DFT results

- α-quartz SiO2(0001) with 9.7 F per nm², etch step (*O)2SiF2 + HF(g) + NH3(g) → (*O)SiF3 + *OH + NH3(g) (HF breaking the Si-O back bond, with NH3 as the proton's relay), 1.44 nm² cell: transition-state theory on r2SCAN+rVV10 (remark: this method missed its lab check on barriers; a barrierless path may exist; a higher saddle may lie on the way; the products lie above the transition state; the saddle covers only a later part of the step) log10(k/s⁻¹) for barrier crossing from the start of the reaction path at 25 °C 10.7, log10(k/s⁻¹) for barrier crossing from the start of the reaction path at 250 °C 11.6, log10(k/s⁻¹) for barrier crossing from the start of the reaction path at 600 °C 12.1